DFT results

compound & case & method & E$_{el}$(quartet) − E$_{el}$(sextet) [eV] \\
\hline
gaseous MoCl(OH)⁻ & sextet, anion of: chloro(hydroxo)molybdenum & B2GP-PLYP-D3(BJ)//ωB97X-D3(BJ) & 0.37 \\